zinc-blende SiC, fluorine atom occupying a carbon lattice site (F(C)), charge state +3, free-carrier scattering neglected
functional: r2SCAN + T-matrix and Boltzmann transport
remark: this method missed its lab check on dopants that give free carriers; the defect's scattering is probably a little low; rough, as a distortion around the defect is nearly unstable
κ_ph (T = 300 K, n_def = 1 × 10¹⁷ cm⁻³): 502 W/m·K
phonon heat conductivity for 1 × 10¹⁸ defects per cubic centimetre at 300 K: 485 W/m·K
phononic thermal conductivity at 300 K with 1 × 10¹⁹ defects per cubic centimetre: 405 W/m·K
κ_ph (T = 300 K, N_def = 1 × 10²⁰ cm⁻³): 219 W/m·K